{"formula": "KNpTeSe", "sg": "R3m", "xc": "r2SCAN+rVV10", "formation energy per atom [eV/atom]": -1.59}
{"formula": "Sc4Rh3Cu", "sg": "P4/mmm", "xc": "DFT-r2SCAN", "elastic tensor component C11 [GPa]": 229, "elastic tensor component C12 [GPa]": 82.4, "elastic tensor component C13 [GPa]": 90.8, "elastic tensor component C33 [GPa]": 204, "elastic tensor component C44 [GPa]": 55.3, "elastic tensor component C66 [GPa]": 51.3}
{"formula": "Tl2Ag2PaSe4", "sg": "C2/m", "xc": "DFT-HSE06", "theoretical electronic band gap [eV]": 1.59}
{"formula": "Sr2Zn2P3", "sg": "C2/m", "xc": "DFT-r2SCAN", "Pugh's ratio B/G": 1.43, "longitudinal sound velocity vL [km/s]": 5.27, "sound velocity vT (shear mode) [km/s]": 3.17, "mean acoustic wave velocity [km/s]": 3.51, "Debye temperature θD [K]": 373, "minimum lattice thermal conductivity κ_min [W/m·K]": 0.82}
{"formula": "LaNi3CuZn", "sg": "P2/m", "xc": "DFT-r2SCAN", "L*": 82, "CIE a*": -1, "colour coordinate b*": 4, "C*": 4}
{"formula": "BaMnRuAs2", "sg": "I-4m2", "xc": "DFT-r2SCAN", "average atomic basin volume of barium from Bader analysis [Å³]": 26.3, "average atomic basin volume of manganese from Bader analysis [Å³]": 12.3, "average atomic basin volume of ruthenium from Bader analysis [Å³]": 19.5, "average atomic basin volume of arsenic from Bader analysis [Å³]": 24.6}
{"formula": "Li2CeN2", "sg": "P-3m1", "xc": "DFT-r2SCAN", "Vzz(N) [×10²¹ V/m²]": 0.64, "η of the EFG at N": 0.00, "N NQCC (absolute value) [MHz]": 0.315, "frequency of the uppermost N NQR line [MHz]": 0.236}
{"formula": "ordered Sr0.5Ca0.5Pd", "sg": "Amm2", "xc": "DFT-r2SCAN", "Sr 4d contribution to N(EF) in states per eV per Sr atom": 0.30, "Ca 3d contribution to N(EF) in states per eV per Ca atom": 0.19, "Pd 4d contribution to N(EF) in states per eV per Pd atom": 0.10}
{"formula": "LaAu2InSn", "sg": "P4/nmm", "xc": "DFT-r2SCAN", "average partial charge on lanthanum by Bader partitioning [e]": 1.61, "average partial charge on gold by Bader partitioning [e]": -1.11, "average partial charge on indium by Bader partitioning [e]": 0.37, "average partial charge on tin by Bader partitioning [e]": 0.23}
{"formula": "LaFeSi2", "sg": "R-3m", "xc": "DFT-r2SCAN", "interband imaginary permittivity ε″ at 3 eV": 9.9, "interband imaginary permittivity ε″ at 5 eV": 11}
{"formula": "Y2Co3Si", "sg": "P63/mmc", "xc": "DFT-r2SCAN", "intraband plasma frequency [eV]": 2.49, "RMS Fermi velocity [×10⁵ m/s]": 2.72, "ρ·λ [×10⁻¹⁶ Ω m²]": 24.3, "lowest plasma frequency ωp [eV]": 2.11, "plasma frequency along the direction where it is highest [eV]": 3.12, "resistivity × MFP along the best axis [×10⁻¹⁶ Ω m²]": 18.5}
{"formula": "Mg3MoN3", "sg": "Cmcm", "xc": "DFT-r2SCAN", "bandgap pressure coefficient αP [meV/GPa]": -99.9, "theoretical slope of Eg versus the natural logarithm of volume [eV]": 4.70, "theoretical direct band gap deformation potential ∂Eg,dir/∂ln V [eV]": 2.99, "fractional change in magnetic moment per fractional change in volume": 4.73, "bulk modulus B [GPa]": 47.0}